[LDA] Ba6HfTiO10 (space group I-42m) (remark: doubtful: it includes the strain energy of another functional's geometry): energy of mixing from Ba3TiO5 and Ba3HfO5 in the I4/mcm structure = 5.159 meV/atom